hydroxylated monoclinic HfO₂(1̄11) surface (2.3 terminal OH/nm², 2.3 bridging OH/nm²), Cl atom (bonded to Hf of the surface; accepting an H bond from O) of reacted SiMe2Cl2 (split into C2H6ClSi (on Hf and O) and Cl (on Hf)), coverage 0.76 per nm² by HSE06 ΔSCF on r2SCAN+rVV10 geometries (remark: not checked against measurements; other products may be lower) → core-level Cl 2p3/2 binding-energy shift (relative to Cl bonded to Si in gaseous SiMe2Cl2) -2.91 eV
amorphous InGaZnO_x (In/Ga/Zn molar ratio 1/3/2), O atom (bonded to 2 Ga and 1 Zn; 2.64 Å from the defect) at an O vacancy (charge +2; the missing O was bonded to 3 Ga and 1 Zn; nearest metals Ga at 2.1 Å, Ga at 2.3 Å, Ga at 2.3 Å, Zn at 2.4 Å and Ga at 3.0 Å) by r2SCAN (remark: not checked against measurements; a learned potential made the glass; without the cell's charged background, about 0.2 eV higher per unit of positive charge; with the core hole its sign may differ) → initial-state O 1s core-level binding energy shift relative to the O average in the defect-free film 0.47 eV, ΔE_B(O 1s, initial state) with respect to the same site in the defect-free cell 0.62 eV
the reaction cyclo[C(CH3)(SiI2)CHCHCHCH]* → cyclo[C(CH3)(SiI)CHCHCHCH]* + I* on Si-terminated ZrSi2(021) (axes c < a < b) by optB88-vdW//rev-vdW-DF2 (remark: the same calculation in rev-vdW-DF2 missed its lab check; the saddle has no imaginary mode on a rigid slab; the barrier may be too low, as DFT didn't follow the whole path) → reaction barrier measured from the adsorbed reactant 0.21 eV
amorphous In-Zn mixed oxide with a molar In-to-Zn ratio of 2:1, O atom (bonded to 3 In and 1 Zn at 1.98 to 2.22 Å), defect-free, quenched sample 8 by HSE06 on r2SCAN geometries (remark: such values missed their lab check; a learned potential made the glass) → oxygen-17 quadrupolar coupling C_Q -2.09 MHz